First-principles data

Q: What does HSE give for huntite-type Al3B4DyO12 (remark: 4f levels left out)?
A: The calculated smallest valence-to-conduction band separation at the same k-point is 7.53 eV.

Q: What does r²SCAN give for hexagonal BaGaO7YZn3 [P63mc]?
A: The volumetric mass density is 5.60 g/cm^3, the formation energy with respect to competing phases is -15 meV per atom and the atomisation energy per atom is 4.97 eV atom⁻¹.

Task: estimate the r²SCAN result for the orthorhombic Pd4Te (150) surface [Fdd2].
Answer: surface energy per unit area 1.1 J m-2

Q: What does r2SCAN+U give for orthorhombic O8V3Zn [Iba2] (remark: without LO-TO splitting)?
A: The highest phonon wavenumber at q = 0 (without LO–TO splitting) is 1015 cm-1.

Q: What does r2SCAN+rVV10 give for monoclinic Ba3Ge2Sb4 [P21/c]?
A: The static εr is 19.

Q: What does r²SCAN give for tetragonal Mg2RhSc2 [I4/mmm]?
A: The calculated band gap is 0.0 eV.

Q: What does AMSET without the carriers' screening of phonons (r2SCAN's bands fitted to HSE06's, with spin-orbit coupling) give for monoclinic SSc2Se2 [C2/m]?
A: The n-type carrier mobility at 600 K computed with AMSET is 19 cm² V⁻¹ s⁻¹, the AMSET power factor at 600 K and optimal electron doping is 12.1 μW/(cm K²), the AMSET-predicted Seebeck coefficient α at 600 K for 10¹⁹ cm⁻³ electron doping is -388 μV/K, the peak dimensionless figure of merit for electron carriers at 600 K with an assumed phonon thermal conductivity κph is 0.50, the μe (AMSET, 600 K, second-best axis) is 19 cm² V⁻¹ s⁻¹ and the polar optical phonon scattering rate of electrons in the pure crystal at 600 K is 198.2 per ps.

Task: estimate the phonons alone in r2SCAN, at 300 K result for C2SiTi3 MAX phase.
Answer: electron MFP at 300 K from r²SCAN 9.0 nm